Pd2/Mo(110) (most stable isomer lying flat on the surface) was studied in r2SCAN+rVV10, where its shortest Pd-Pd distance within the cluster equals 2.84 Å, its shortest distance to a surface Mo atom equals 2.54 Å, its net Bader charge on the cluster equals -1.06 e, its net Hirshfeld spin moment on the cluster equals 0.0 μB and its adhesion energy against the free cluster frozen in this shape (positive if bound) equals 8.60 eV.
Within r2SCAN, a F interstitial defect paired with a F interstitial defect in diamond cubic elemental silicon (Fd-3m) (ground-state structure at each charge state q) (remark: the pair may not be bound; one charge would lose its carrier to a band) is found to have a transition level above valence band (+2/0) of -0.26 eV, a pressure coefficient of the transition level's height above the valence band (+2/0) of -34 meV/GPa and a pressure coefficient of the transition level's depth below the conduction band (+2/0) of 17 meV/GPa.
Within PBEsol on r2SCAN+rVV10 geometries, a superlattice of alternating rutile TiO2 and SiO2 layers in the (001) orientation (1 and 1 cation planes in turn, stress-free, space group Cmmm, the ideal rutile cell's axes a ≤ b) (remark: not checked against measurements) is found to have a mean Born effective charge of O along a of -2.40 e, a mean Born effective charge of O along b of -2.40 e and a mean Born effective charge of O along c of -2.94 e.
An O atom (bonded to 3 In at 2.05 to 2.09 Å) in amorphous In-Ga-Zn oxide (In:Ga:Zn = 2:1:1) (defect-free, quenched sample 3) was studied in r2SCAN with semicore states (remark: such values missed their lab check; a learned potential made the glass), where its quadrupole coupling C_Q of ¹⁷O equals 4.74 MHz.
Within LC-ωPBE-D3(BJ)/SMD//B3LYP-D4, the aqueous cleavage of the B-F bond of [B(OH)F2-F]⁻ by water (helped by HF) (3 further explicit waters, etchant at 1 mol/L, dissociative path) (remark: this method missed its lab check) is found to have a Gibbs energy of the reactant complex relative to the separated reactants (25 °C) of 22.9 kJ/mol, a Gibbs energy of the first transition state relative to the separated reactants (B-F breaks and H transfer, 25 °C) of 87.8 kJ/mol, a Gibbs energy of the intermediate relative to the separated reactants (with the bond broken and nothing in its place, 25 °C) of 83.8 kJ/mol and a Gibbs energy of the product complex relative to the separated reactants (25 °C) of 35.7 kJ/mol.
Within r2SCAN, Al on Ga's site next to interstitial H in InGaZnO4 (P2/m) (Ga and Zn ordered in rows, charge +1) is found to have a Bader charge of O (one atom 1.0 Å from the defect's centre) of -1.41 e, a Bader charge of O (one atom 1.7 Å from the defect's centre) of -1.42 e, a Bader charge of O (mean over 2 atoms 2.5 Å from the defect's centre) of -1.44 e, a Bader charge of O (one atom 2.6 Å from the defect's centre) of -1.37 e, a Bader charge of Zn (mean over 2 atoms 2.7 Å from the defect's centre) of 1.33 e and a Bader charge of O (mean over 2 atoms 3.0 Å from the defect's centre) of -1.29 e.
An In atom (bonded to 6 O; 3.76 Å from the defect) at an O vacancy (charge +2; the missing O was bonded to 3 In and 1 Zn; nearest metals In at 2.5 Å, In at 2.5 Å, In at 2.6 Å, Zn at 2.7 Å and In at 3.3 Å) in In-Ga-Zn oxide (amorphous, 10:1:1 metal atomic ratio) was studied in HSE06 on r2SCAN geometries (remark: such values missed their lab check, which had only other elements; a learned potential made the glass), where its quadrupole coupling C_Q of ¹¹⁵In equals -247 MHz.
gas-phase dissociative ionisation to a cation made up of loosely bound fragments (InH3(NH3) + e⁻ → InH3⁺ + NH3 + 2e⁻) was studied in B2GP-PLYP-D3(BJ)//ωB97X-D3(BJ) (remark: not checked against measurements), where its thermochemical threshold energy at 0 K equals 10.20 eV.
Within r2SCAN, a vacancy of B next to a vacancy of N in h-BN (P63/mmc) (at the measured lattice, charge 0, atom: N with 2 B at 1.44 to 1.53 Å and 1 N at 1.82 Å, 1.2 Å from the defect) is found to have a Bader charge of N (ground state) of -1.48 e.
Within rev-vdW-DF2, the CH3CH(CH3)NCH(O)CHNCH(CH3)CH3/Ni(111) adsorption system is found to have a shortest bond from adsorbate N to surface Ni of 1.96 Å, a shortest bond from adsorbate O to surface Ni of 1.90 Å, a longest C-C bond length within the adsorbate of 1.53 Å, a longest C-N bond length within the adsorbate of 1.50 Å and a C-O bond length within the adsorbate of 1.41 Å.
Within PBEsol (partly with r2SCAN force constants) + T-matrix and Boltzmann transport, W on Hf's site in monoclinic HfO2 (P21/c) (charge +2, no free-carrier scattering, 1e20 defects/cm³, averaged over directions) (remark: the same calculation in r2SCAN missed its lab check on dopants that give free carriers; the defect's scattering is probably a little low; the change in the bonds probably reaches beyond the atoms calculated; the host's anharmonic force constants fit less well than usual) is found to have a lattice thermal conductivity at 300 K (free paths limited by boundaries to 20 nm) of 5.00 W/(m K), a lattice thermal conductivity at 300 K (free paths limited by boundaries to 100 nm) of 7.78 W/(m K) and a lattice thermal conductivity at 300 K (free paths limited by boundaries to 1000 nm) of 10.8 W/(m K).
Within B2GP-PLYP-D3(BJ)//ωB97X-D3(BJ), the gas-phase dissociative ionization e⁻ + ZrCl2(NEt2) → ZrCl(NEt2)⁺ (rearranged) + Cl + 2 e⁻ (remark: not checked against measurements) is found to have a thermochemical threshold energy at 0 K of 11.15 eV.
Within r2SCAN, As replacing Si at the (114)[1-10] STGB in C11b WSi2 (one solute per 0.82 nm² of boundary area) (remark: not checked against measurements) is found to have a segregation energy from a substitutional site in bulk WSi2 (negative if bound) (most stable site) of -0.68 eV.
gaseous V(SiMe3)4 was studied in ωB97M-V//PBE0-D3(BJ), where its ground-state spin multiplicity equals 2.
Substitutional Co on the Mo site in molybdenum hemicarbide (Pbcn) (chemical potentials bounded by the elemental phases or spontaneous vacancy formation, competing compounds not considered) was studied in PBEsol on r2SCAN geometries (remark: not checked against measurements), where its solution energy (Mo-rich, Co from bulk Co) equals 1.14 eV and its solution energy (C-rich, Co from bulk Co) equals 0.83 eV.
Within harmonic transition-state theory on r2SCAN+rVV10//rev-vdW-DF2, the dissociation of adsorbed CH3CH2CH3 into adsorbed CH3CH2CH2 and H on the Co/Si-terminated CoSi(100) surface (remark: the same calculation in rev-vdW-DF2 missed its lab check on barriers; the slab's lower magnetic state isn't used) is found to have a log10 of the forward rate constant in s⁻¹ (200 °C) of 5.4, a log10 of the forward rate constant in s⁻¹ (300 °C) of 6.5, a log10 of the forward rate constant in s⁻¹ (400 °C) of 7.3, a log10 of the backward rate constant in s⁻¹ (300 °C, per site at unit coverages) of 6.9 and a log10 of the reaction probability per collision from the gas (300 °C) of -4.1.
Within PBE0-D3(BJ) on r2SCAN+rVV10 geometries, the reaction Si-O + H2 → Si-H + H-O of one molecule with one Si-O bond in amorphous SiOCN network in which 11% of the atoms are hydrogen (simulation cell Si40O40N18C10H14) (scission of one 1.67 Å bond chosen for its low-lying transition state, with 3 O and 1 C around the attacked silicon and 2 Si subtending 158° at the leaving oxygen) (remark: the glass is a bond-switching model; the highest of 2 saddles) is found to have a calculated gap of the cell at Γ (at the transition state) of 6.16 eV.
CH3CCH3* → CH3CCH2* + H* on W(110) was studied in r2SCAN+rVV10//rev-vdW-DF2 (remark: the same calculation in rev-vdW-DF2 missed its lab check), where its activation barrier from the adsorbed reactant equals 0.01 eV.
Within TASK on r2SCAN geometries, As-doped 4H-SiC (P6₃mc, 1.56% of Si sites substituted, 7.6×10²⁰ cm⁻³) (neutral dopant in a periodic supercell, quasi-cubic site with 4 C neighbors, undoped r2SCAN lattice parameters, 3m site symmetry, without SOC) (remark: the same calculation in HSE06 missed its lab check; another form is close in energy, and other methods may prefer it) is found to have a calculated change in the band gap on doping (between the host-like band edges) of -0.044 eV.
The etch step *RuO + *Cl → RuOCl(g) (the Ru is an adatom, and takes Cl from the terrace) on Ru(0001) with a terrace Cl coverage of 1.0 nm⁻² (surface area of 1.01 nm² per cell) was studied in RPBE//r2SCAN+rVV10 (remark: not checked against measurements; a higher saddle may lie on the way; a structure isn't fully relaxed; the open-shell product is less sure), where its overall barrier (largest rise from any state to a later one, desorption included) equals 3.96 eV.
a single Ir adatom at a close-packed step of Rh(100) was studied in transition-state theory on RPBE with PBEsol's prefactor (remark: the same calculation in r2SCAN+rVV10 missed its lab check on barriers), where its rate per path of hopping along the step's foot (25 °C) equals 0.023 s⁻¹, its rate per path of hopping along the step's foot (100 °C) equals 16 s⁻¹, its rate per path of hopping along the step's foot (250 °C) equals 29000 s⁻¹ and its rate per path of hopping along the step's foot (400 °C) equals 1.8e+06 s⁻¹.
the gas-phase reaction Al(N(CH3)2)Cl2 → AlHCl2 + CH3NCH2 was studied in transition-state theory on ωB97M-V//PBE0-D3(BJ) with Lindemann falloff (remark: this method missed its lab check on main-group rates; the saddle lies below the separated products), where its log10 of the rate constant in s⁻¹ (300 °C, in 100 Pa of N2) equals -1.8.
a single Sn impurity atom in glassy SiOₓ with x = 1.5 (Fermi level in the centre of the gap) was studied in HSE06 on r2SCAN geometries (remark: not checked against measurements; the glass is a bond-switching model; no lower charge was tried), where its most stable charge state equals 0.00 e.
Within HSE06 on r2SCAN geometries, an O atom (bonded to 1 Ga and 2 Zn; 3.03 Å from the defect) at an O vacancy holding one H (charge +1; as H on metal; the missing O was bonded to 4 Zn; nearest metals Zn at 1.7 Å, Zn at 2.1 Å, Zn at 2.8 Å, Zn at 3.2 Å and Zn at 3.6 Å) in amorphous Ga-Zn oxide (Ga:Zn = 1:5) (remark: such values missed their lab check; a learned potential made the glass; includes a lasting rearrangement of the glass) is found to have a quadrupole coupling C_Q of ¹⁷O of 5.23 MHz.
Si in solid solution in tantalum mononitride (P-6m2) (chemical potentials bounded by the elemental phases or spontaneous vacancy formation, competing compounds not considered) was studied in PBEsol on r2SCAN geometries (remark: not checked against measurements), where its equilibrium activation energy of diffusion as an interstitial, from its most stable site (Ta-rich) equals 7.85 eV and its equilibrium activation energy of diffusion as an interstitial, from its most stable site (N-rich) equals 10.15 eV.
Within r2SCAN-D4//ωB97X-D3(BJ), dissociative electron ionisation of an isolated IrO2F2 molecule into IrO2F⁺, atomic fluorine and 2 outgoing electrons (remark: not checked against measurements) is found to have a thermochemical threshold energy at 0 K of 13.07 eV.
the aqueous cleavage of the Si-O bond of Si(OH)-O at a corner of the cube Si8O12, whose other corners bear H (a cluster model of SiO2) by OH⁻ (3 additional explicit water molecules, 1 M etchant, associative mechanism) was studied in LC-ωPBE-D3(BJ)/SMD//B3LYP-D4 (remark: this method missed its lab check), where its Gibbs energy of the reactant complex relative to the separated reactants (25 °C) equals -17.3 kJ/mol, its Gibbs energy of the first transition state relative to the separated reactants (Si-O forms and H transfer, 25 °C) equals 54.3 kJ/mol, its Gibbs energy of the intermediate relative to the separated reactants (adduct, 25 °C) equals 11.1 kJ/mol, its Gibbs energy of the second transition state relative to the separated reactants (Si-O breaks, 25 °C) equals 34.9 kJ/mol and its Gibbs energy of the product complex relative to the separated reactants (25 °C) equals -18.8 kJ/mol.
Within PBEsol, rutile TiO2 codoped with 1 Al_Ti and 1 F_O per 8 f.u. (most stable configuration found, (001)-oriented film, +2% in-plane biaxial strain, Cm symmetry, axes of the ideal rutile cell, a ≤ b) (remark: not checked against measurements; undoped rutile TiO2 comes out much too soft; includes local shifts around the defects) is found to have a mean polar displacement of Ti along a of 0.025 Å, a mean polar displacement of Ti along b of 0.025 Å and a mean polar displacement of Ti along c of 0.054 Å.
the isolated neutral Na–Hf diatomic system (screened-to-unscreened ratio of the internuclear potential, for the lowest state found) was studied in scalar-relativistic r2SCAN (remark: not checked against measurements; lacks spin-orbit coupling, which matters here), where its screening function (0.9 Å apart) equals 0.0109, its screening function (1 Å apart) equals 0.00804, its screening function (1.1 Å apart) equals 0.00594, its screening function (1.2 Å apart) equals 0.00437, its screening function (1.3 Å apart) equals 0.00320 and its screening function (1.4 Å apart) equals 0.00233.
Within B3LYP-D4/C-PCM with 12 explicit outer waters, aqueous-phase C6H10NO6⁺ (singlet, protonated at amine N and carboxyl O ×3; ligand, in any protonation state: nitrilotriacetate) is found to have a mean number of hydrogen bonds donated to the outer waters of 3.7 and a mean number of hydrogen bonds accepted from the outer waters of 4.7.
Within HSE06, La-for-Hf substitution in a monoclinic HfO2(010) stack with TiN(001) electrodes on both sides and 7.5 extra O per nm² (7-fold O-coordinated site in m-HfO2, 3.0 Å from the electrode's outermost plane at interface 1, 9.4×10¹³ cm⁻²) (remark: one site in one model; includes another atom's leaving its site) is found to have a number of Bader electrons that the electrode gains from the defect of -0.65 and a Bader charge of the La atom of 2.21 e.
Within ωB97M-V//ωB97X-D3(BJ), the gas-phase dissociation Y(EtCp)3 → Y(EtCp)2 + EtCp (remark: not checked against measurements) is found to have a bond dissociation energy at 0 K of 4.15 eV.